First-principles data

When orthorhombic RbLiMnO₃ (#63) is calculated with r2SCAN+U, the net magnetization is 0.0 μB/atom.
We ran DFT (PBE) on cubic CuV₂O₄ (#227) and found that its net magnetization is 0.0 μB/atom.
When orthorhombic mercury(II) bromide iodide (#31) is calculated with r2SCAN+D4, the net magnetization is 0.0 μB/atom.
We ran r2SCAN+rVV10 on rhombohedral Mn₆P₂Se₃ (#166) and found that its net magnetization is 0.0 μB/atom.
When trigonal Bi₂MgTe₄ (#156) is calculated with r2SCAN+rVV10, the net magnetization is 0.0 μB/atom.
We ran r2SCAN meta-GGA on monoclinic KCu₂H₃O₂(SeO₄)₂ (#12) (remark: the magnetic order is undecided) and found that its net magnetization is 0.1 μB/atom.
We ran r2SCAN meta-GGA on cubic CaMgAgCd (#216) and found that its net magnetization is 0.0 μB/atom.
We ran r2SCAN meta-GGA on trigonal Sc₂Zr₃Co₁₃ (#156) and found that its net magnetization is 0.9 μB/atom.
When orthorhombic U₂In₃Sn₃ (#47) is calculated with r2SCAN meta-GGA, the net magnetization is 0.0 μB/atom.
When monoclinic FeAl₃O₆ (#7) is calculated with r2SCAN meta-GGA, the net magnetization is 0.0 μB/atom.
When Cs2LaLuO4 (C2/m) is calculated with r2SCAN+rVV10, the net magnetization is 0.0 μB/atom.
We ran r2SCAN meta-GGA on tetragonal UCoGa₅ (#123) and found that its net magnetization is 0.0 μB/atom.
We ran r2SCAN meta-GGA on Eu2Al3Sn3 (Pmmm) and found that its net magnetization is 0.0 μB/atom.
When RhPd8As (C2/m) is calculated with DFT (PBE), the net magnetization is 0.0 μB/atom.
We ran r2SCAN meta-GGA on TcMnAs (Pnma) and found that its net magnetization is 0.0 μB/atom.
We ran r2SCAN+rVV10 on trigonal Zr₂OCl (#164) and found that its net magnetization is 0.0 μB/atom.
We ran r2SCAN meta-GGA on hexagonal ZrPtP (#187) and found that its net magnetization is 0.0 μB/atom.
When LiFe6PdN2 (Cm) is calculated with r2SCAN meta-GGA, the net magnetization is 1.7 μB/atom.
We ran r2SCAN meta-GGA on TlBiCu2O4 (Imm2) and found that its net magnetization is 0.0 μB/atom.
We ran r2SCAN+rVV10 on orthorhombic LuBiO₃ (#37) and found that its net magnetization is 0.0 μB/atom.
When cubic Ti₂CoH₆ (#225) is calculated with r2SCAN meta-GGA, the net magnetization is 0.2 μB/atom.
When trigonal cobalt(II) fluoride (#164) is calculated with r2SCAN+rVV10 (remark: the magnetic order is undecided), the net magnetization is 0.0 μB/atom.
When tetragonal manganese diantimonide (#96) is calculated with r2SCAN+rVV10, the net magnetization is 0.0 μB/atom.
When rhombohedral NiGeSe₃ (#148) is calculated with r2SCAN+rVV10, the net magnetization is 0.2 μB/atom.